DFT results

zinc-blende gallium arsenide, C at an interstitial site, charge +1, spin 1/2, about C2v symmetry, nucleus: As with 1 C at 1.92 Å and 3 Ga at 2.46 to 2.61 Å, 1.92 Å from the atom with the most spin, mean of 2 alike by DD-PBE0 on HSE06 geometries → quadrupole coupling eQVzz/h of ⁷⁵As 82.6 MHz, net spin on the atom (in its Voronoi cell) 0.016 electrons